DFT results

* VW4O12 (I4/mmm), neutral V interstitial, 34-atom cell, from the pure elements: PBEsol defect formation energy 0.7 eV
* Y2FeCo3 (P63/mmc), (10-10) surface, 8.8 Å film: PBEsol total magnetic moment per atom 0.8 μ_B/atom
* inverse trirutile Cr2WO6 (P42/mnm), (100) surface, 9.1 Å film: PBEsol (remark: not the ground state; doubtful: the gap is so narrow that the bands may be crossed or inverted) calculated energy gap 0.1 eV
* MgZr₂N (R3m, #160): HSE06 (remark: doubtful: it includes the strain energy of another functional's geometry) E_f -0.9 eV atom⁻¹
* LiNbO3-type ZnGeO3 (R3c), Rh substituting for Ge, 25% Rh: r2SCAN lattice parameter a 5.051 Å, unit-cell parameter c 13.18 Å, ⟨dNN⟩ (dopant site, 6-fold coordination) 1.998 Å, change in cell volume per atom 2.391 %
* Ti₆RuFe, (100) thin film, about 11 Å thick ({110} on the underlying tetragonal axes), with Mn for the outermost Fe: HISS density of states N(E) averaged over approximately EF ± 0.2 eV 0.753 states/eV per atom
* Ge₅Si₂C (Cm, #8): r2SCAN density of states N(E) averaged over approximately EF ± 0.4 eV 0.053 states/eV per atom
* Ti₄AuAsN₂ (P6̄m2, #187): optB88-vdW density of states N(E) averaged over approximately EF ± 0.4 eV 0.539 states/eV per atom